DFT results

Crystal, Case, Functional, Remark, "Fermi level, counted upwards from the conduction band minimum, at which the ion takes two electrons and parts into a neutral O vacancy and a distant ion (charge +1) [eV]"
F on O's site in amorphous In-Ga-Zn oxide (In:Ga:Zn = 2:1:1), "at an O site originally bonded to In at 2.10 Å, In at 2.17 Å, In at 2.19 Å, In at 2.38 Å", DD-PBE0, a learned potential made the glass; not checked against measurements; one site in one model, 0.21
fluorine incorporated in place of oxygen in an amorphous In-Zn-O network (In-to-Zn ratio of 1 to 5), "at an O site originally bonded to Zn at 2.02 Å, Zn at 2.04 Å, Zn at 2.05 Å, In at 2.30 Å", r2SCAN, a learned potential made the glass; not checked against measurements; one site in one model, 0.92
O-site F dopant in amorphous InGaZnO (In/Ga/Zn = 10/1/1), "at an O site originally bonded to Ga at 1.87 Å, In at 2.19 Å, In at 2.31 Å", DD-PBE0, a learned potential made the glass; not checked against measurements; one site in one model, 0.93
O-site Cl dopant in amorphous InGaZnO (In/Ga/Zn = 2/1/2), "at an O site originally bonded to Zn at 2.01 Å, In at 2.08 Å, In at 2.19 Å, In at 2.24 Å", HSE06 (relaxed in HSE06), a learned potential made the glass; not checked against measurements; one site in one model, 0.09
F on O's site in amorphous In-Zn oxide (In:Zn = 2:1), "at an O site originally bonded to In at 2.11 Å, In at 2.14 Å, In at 2.16 Å, Zn at 2.39 Å", HISS, a learned potential made the glass; not checked against measurements; one site in one model, 1.17
substitutional F at the O site in amorphous InGaZnO4, mean over 4 sites with 2 Ga + 1 Zn around the replaced O, HSE06, "a learned potential made the glass; not checked against measurements; some of the neutral vacancies are shallow in r2SCAN, and may ionise in a larger cell", 0.52
fluorine incorporated in place of oxygen in an amorphous In-Zn-O network (In-to-Zn ratio of 1 to 2), "at an O site originally bonded to In at 2.11 Å, In at 2.13 Å, In at 2.26 Å, In at 2.32 Å", HISS, a learned potential made the glass; not checked against measurements; one site in one model; may include the glass's own relaxation; includes a lasting rearrangement of the glass, 0.23
O-site F dopant in amorphous InGaZnO (In/Ga/Zn = 2/3/1), "at an O site originally bonded to Ga at 1.91 Å, Zn at 1.95 Å, Zn at 1.98 Å, In at 2.20 Å", r2SCAN, a learned potential made the glass; not checked against measurements; one site in one model; a lower form of another sort isn't counted, 0.47
O-site Cl dopant in amorphous InGaZnO (In/Ga/Zn = 3/2/1), "at an O site originally bonded to Ga at 1.97 Å, In at 2.12 Å, In at 2.19 Å, In at 2.22 Å", DD-PBE0, a learned potential made the glass; not checked against measurements; one site in one model, -0.10
fluorine incorporated in place of oxygen in an amorphous In-Ga-O network (In-to-Ga ratio of 1 to 1), "at an O site originally bonded to Ga at 1.82 Å, Ga at 2.01 Å, In at 2.16 Å, In at 2.20 Å", HISS, a learned potential made the glass; not checked against measurements; one site in one model, 0.28
chlorine incorporated in place of oxygen in an amorphous In-Ga-O network (In-to-Ga ratio of 1 to 2), "at an O site originally bonded to Ga at 1.94 Å, Ga at 1.97 Å, In at 2.19 Å", r2SCAN, a learned potential made the glass; not checked against measurements; one site in one model, 1.05
Cl on O's site in amorphous In-Ga-Zn oxide (In:Ga:Zn = 1:1:2), "at an O site originally bonded to In at 2.04 Å, Zn at 2.07 Å, Zn at 2.10 Å, In at 2.17 Å", HSE06, a learned potential made the glass; not checked against measurements; one site in one model; includes a lasting rearrangement of the glass, 0.62
F on O's site in amorphous In-Ga-Zn oxide (In:Ga:Zn = 5:1:3), "at an O site originally bonded to Zn at 1.99 Å, In at 2.05 Å, In at 2.09 Å", HISS, a learned potential made the glass; not checked against measurements; one site in one model, 0.21
fluorine incorporated in place of oxygen in an amorphous Ga-Zn-O network (Ga-to-Zn ratio of 1 to 5), mean over sites, DD-PBE0, a learned potential made the glass; not checked against measurements, -0.21